{"compound": "Na₂TaNbO₆", "space_group": "Fm3̄m", "method": "GGA-PBE", "remark": "doubtful", "hole conductivity effective mass (directional harmonic mean) [m₀]": 1.655}
{"compound": "SnGe2SiO8", "space_group": "Pmmm", "method": "GGA-PBE", "hole conductivity effective mass (directional harmonic mean) [m₀]": 1.547, "max. Γ phonon freq. (computed cell) [cm⁻¹]": 852.7}
{"compound": "scandium chloride (ScCl₃)", "space_group": "R3̄", "system": "nanosheet, 1 layer", "method": "vdW-DF-C09", "remark": "doubtful", "hole conductivity effective mass (directional harmonic mean) [m₀]": 1.371}
{"compound": "GaAlAsSb", "space_group": "P3m1", "method": "DFT-LDA", "hole conductivity effective mass (directional harmonic mean) [m₀]": 0.139, "Voigt–Reuss–Hill shear modulus [GPa]": 35.91, "aggregate Young's modulus Y (VRH) [GPa]": 91.06, "elastic stiffness c11 [GPa]": 119.9, "elastic stiffness c12 [GPa]": 44.24}